| Compound | Symmetry | System | Theory | Remark | Result |
|---|---|---|---|---|---|
| Ge4 S3 Se1 | P-1 | rhodium substitutional on germanium (Rh_Ge), an ordered alloy, on the 2i site with 2 S + 1 Se neighbours at a mean 2.48 Å | DD-RSH-CAM | a lower state may be missing | zero phonon line (hole capture at charge -1) 0.82 eV; relaxation energy (hole capture at charge -1) 0.35 eV; mean phonon energy (hole capture at charge -1) 24 meV; lower bound on the Huang Rhys factor (hole capture at charge -1) 14.6; classical barrier to nonradiative capture (hole capture at charge -1) 0.16 eV; emission peak if radiative (hole capture at charge -1) 0.47 eV |
| Al4 As1 Sb3 | P-43m | niobium substitutional on aluminum (Nb_Al), an ordered alloy | r2SCAN+rVV10 with HSE06 band edges | - | zero phonon line (electron capture at charge +1) 1.09 eV; relaxation energy (electron capture at charge +1) 0.08 eV; emission width at 300 K (electron capture at charge +1) 0.15 eV |
| Al1 Ga3 P4 | P-43m | hafnium substitutional on aluminum (Hf_Al), an ordered alloy | DFT-HSE06 | this method missed its lab check on levels | zero phonon line (hole capture at charge 0) 1.68 eV; relaxation energy (hole capture at charge 0) 0.09 eV; emission peak if radiative (hole capture at charge 0) 1.59 eV; emission width at 300 K (hole capture at charge 0) 0.16 eV |
| Mg1 Se2 Zn1 | P-4m2 | ruthenium substitutional on zinc (Ru_Zn), an ordered alloy | DFT-HSE06 | - | zero phonon line (hole capture at charge -1) 2.28 eV; relaxation energy (hole capture at charge -1) 0.23 eV; mean phonon energy (hole capture at charge -1) 35 meV; lower bound on the Huang Rhys factor (hole capture at charge -1) 6.5; classical barrier to nonradiative capture (hole capture at charge -1) 4.63 eV; emission peak if radiative (hole capture at charge -1) 2.05 eV |